DFT results

We ran DFT-PBE on the (110) facet of zinc-blende aluminum phosphide (space group F4̄3m, cubic) (film thickness 9.7 Å) and found that its VBM depth below vacuum is 5.71 eV.
We ran revPBE+D3(BJ) on the (010) surface of Si2GeN4 (space group P21/m) (5.9 Å film) and found that its VBM depth below vacuum is 5.87 eV.
When the (100) facet of barium hydride (space group Pnma, orthorhombic) (film thickness 16.6 Å) is calculated with WC, the VBM depth below vacuum is 4.72 eV.
We ran HSE06@PBE on the (001) facet of MoBaS₄ (space group I4₁/a, tetragonal) (film thickness 16.2 Å) and found that its VBM depth below vacuum is 6.33 eV.
When a sheet of Sn2PtS3Se3 (space group Cm) (2 layers) is calculated with r²SCAN+rVV10 (remark: doubtful), the VBM depth below vacuum is 6.08 eV.
When the (112̄0) facet of ordered CdS₀.₅Se₀.₅ (space group R3̄m, rhombohedral) (film thickness 7.9 Å) is calculated with DFT-PBE, the VBM depth below vacuum is 5.19 eV.
When a (0001)-oriented slab of silicon nitride (approximately 7 Å thick, with P on the outermost N sites) is calculated with PBE+D3(BJ), the VBM depth below vacuum is 5.78 eV.
When the (100) facet of ordered Si₀.₅Ge₀.₅O₂ (space group P2₁, monoclinic) (film thickness 13.2 Å) is calculated with DFT-PBEsol, the VBM depth below vacuum is 6.69 eV.
When the (112̄0) facet of wurtzite indium nitride (film thickness 3.5 Å) is calculated with DFT (LDA), the VBM depth below vacuum is 5.73 eV.
We ran DFT-PBEsol on the (112̄0) facet of Zn₂AsI (space group P3m1, trigonal) (film thickness 4.2 Å) and found that its VBM depth below vacuum is 5.73 eV.
We ran rev-vdW-DF2 on a two-dimensional crystal of ordered MoS₁.₂₅Se₀.₂₅Te₀.₅ (space group Cm, monoclinic) (1 monolayer) (remark: doubtful) and found that its VBM depth below vacuum is 5.27 eV.
We ran PW91 on a sheet of HfPtS4 and found that its VBM depth below vacuum is 6.15 eV.